DFT results

Crystal & Symmetry & Case & Method & Remark & Result \\
\hline
La2Cu9Mn3As7 & P-6 & Gd substituting for La (18-fold site), 1 in 4 & r²SCAN & not the ground state & D(E) averaged from about 0.4 eV below to about 0.4 eV above EF 0.241 states/eV per atom; degree of spin polarisation around EF -8.60 %; total spin moment per cell 34.94 Bohr magnetons; largest single-site spin moment (m_max) 6.856 Bohr magnetons \\
V5Ni & Cmmm & - & r²SCAN & - & D(E) averaged from about 0.4 eV below to about 0.4 eV above EF 1.155 states/eV per atom \\